Simulation summary

formula & space group & system & functional & result \\
\hline
TiO2 & Fd-3m & F substituting for O, 25% F & PBE & lattice constant a 8.575 Å; mean distance from the doped site to its 2 nearest neighbours 1.968 Å \\
xenotime YPO4 & I41/amd & Ge substituting for P, 1 in 6 & r²SCAN & lattice constant a 6.932 Å; lattice constant c 6.102 Å; mean distance from the doped site to its 4 nearest neighbours 1.739 Å; change in volume per atom 2.405 % \\